Computed values

1. CaLi in #123: AM05 (remark: doubtful: the cell and its end members may not have kept one structure) ΔE$_{mix}$ vs. Fm$\bar{3}$m Ca and Fm$\bar{3}$m Li 10.96 meV/atom
2. SrEuAsI in #160, (11$\bar{2}$0) slab, 8.9 Å slab: r2SCAN maximum local spin moment 6.617 μ_B
3. Sc$_2$Y$_2$Si$_2$O$_9$F in #1, intermediate defect pair: PBEsol M$_{tot}$ per cell 1.944 μ_B, maximum local spin moment 0.350 μ_B
4. AgO in #131, (101) slab, 11.1 Å slab: PBEsol mean NN distance 2.065 Å, geometric slab thickness excluding atomic radii 9.371 Å, shortest nearest-neighbor distance 2.033 Å
5. zinc-blende ScN in F-43m, (110) surface, 5.1 Å film: PBEsol VBM depth below vacuum 3.48 eV
6. 2H-SnS$_2$, atomically thin sheet, 3 monolayers: LDA CBM depth below vacuum 5.38 eV [measured: SnS2 (P-3m1): electron affinity 4.2 eV]
7. TaNbN2 in P-6m2: LDA D(E) averaged from about 0.4 eV below to about 0.4 eV above E$_F$ 0.097 states/eV per atom
8. YCu, (110) film, about 7 Å thick, with Zn for the outermost Y: LDA D(E) averaged from about 0.2 eV below to about 0.2 eV above E$_F$ 0.613 states/eV per atom
9. Mg$_6$TeSeO$_{12}$ in #148: PBEsol (remark: doubtful) hole effective mass m$_h$* harmonically averaged over directions 4.459 m_e
10. ordered In$_{0.25}$Ga$_{0.5}$Al$_{0.25}$Sb in #156, (11$\bar{2}$0) slab, 4.4 Å slab: HSE06+D3(BJ) VBM depth below vacuum 5.55 eV
11. K2Ag8Te3Se3 in Pmm2: MACE-MPA-0 (machine-learned potential) ΔH$_f$ -0.33 eV/atom
12. NiPdGe$_2$ in #26, (010) slab, 5.9 Å slab: r2SCAN D(E) averaged from about 0.2 eV below to about 0.2 eV above E$_F$ 0.528 states/eV per atom